Simulation summary

PET-OMAD-S (machine-learned potential) predicts that InGaAl2P4 [I-4] has an alloy formation enthalpy from the I-42d parent compounds InAlP₂ and GaAlP₂ of 6.295 meV per atom.